Calculated properties

compound & case & method & nearest-neighbour distance from adsorbate Sc to surface Sc [angstrom] & nearest-neighbour N_ads–Sc_surf distance [angstrom] & Sc–N bond distance in the adsorbate [angstrom] & C–N bond distance in the adsorbate [angstrom] \\
\hline
Sc(N(CH3)2)3 adsorbed on Al/Sc-terminated Al3Sc(111) precovered with 10.3 Sc per nm² & 2.03 nm² cell & rev-vdW-DF2 & 3.00 & 2.19 & 2.23 & 1.47 \\